Calculated properties

orthorhombic Ir2C (space group Pnnm) / MACE-MPA-0 (machine-learned potential) (remark: without LO-TO splitting) / ω_max(Γ): 402 cm-1
cubic RuNiAl2 (space group Fm-3m) / DFT (r2SCAN) / volume per atom: 12.5 Å3/atom